First-principles data

short-circuited TiN(111)/Al0.67Sc0.33N(0001)/TiN(111) capacitor with a wurtzite film and Ti-terminated electrodes, 8 cation planes thick, ordered alloy with zigzag chains of the rarer cation, rock-salt TiN strained to fit the film, single domain, with Ga in place of all the outermost cations at its top interface, polarized away from the top interface / LDA on r2SCAN+rVV10 geometries (remark: the same calculation in HSE06 missed its lab check; the electrode is strained by up to 5.6%; an interface reacted; carriers spilled into the film in r2SCAN+rVV10, so barriers and fields reflect a pinned band edge, not the interface) / electron barrier Φ_e at the interface with negative bound polarization charge: -0.75 eV / φ_Bn at the interface where P points from the film into the electrode: 1.59 eV / hole Schottky barrier height with polarization pointing away from the interface: 3.82 eV / E_F − E_V at the interface that the polarisation points towards: 1.48 eV
short-circuited Pt(001)/BaTiO3(001)/Pt(001) capacitor with a tetragonal P4mm film, 17 cation planes thick, ending in TiO2, fcc Pt strained to fit the film, abrupt single-domain model, with Nb in place of all the outermost cations at its top interface, polarized toward the top interface, reached by spontaneous reversal from the opposite polarity / PBEsol on r2SCAN+rVV10 geometries (remark: the same calculation in HSE06 missed its lab check) / electron barrier Φ_e at the interface with negative bound polarization charge: 0.31 eV / φ_Bn at the interface where P points from the film into the electrode: 0.49 eV / hole Schottky barrier height with polarization pointing away from the interface: 1.53 eV / E_F − E_V at the interface that the polarisation points towards: 1.34 eV
ferroelectric Pca2_1 Hf0.5Zr0.5O2(111) film sandwiched between Ru(0001) electrodes under short-circuit conditions, 6 cation planes thick, ordered alloy, hcp Ru strained to fit the film, abrupt single-domain model, polarization counted from cubic fluorite, with Mo in place of the metal of the electrode's first plane at its top interface, polarized away from the top interface / RPBE on r2SCAN+rVV10 geometries (remark: the same calculation in HSE06 missed its lab check) / electron barrier Φ_e at the interface with negative bound polarization charge: 1.03 eV / φ_Bn at the interface where P points from the film into the electrode: 1.83 eV / hole Schottky barrier height with polarization pointing away from the interface: 3.12 eV / E_F − E_V at the interface that the polarisation points towards: 2.31 eV
shorted capacitor of polar (Pca21) Hf0.5Zr0.5O2 (001) on Ti-ended TiN(111) and under W(110), 8 cation planes thick, ordered alloy, rock-salt TiN and bcc W strained to fit the film, abrupt single-domain model, polarization counted from cubic fluorite, polarized away from the top interface / TASK on r2SCAN+rVV10 geometries (remark: the same calculation in HSE06 missed its lab check; the film became distorted at an interface) / φ_Bn at the interface where P points from the film into the electrode: 0.53 eV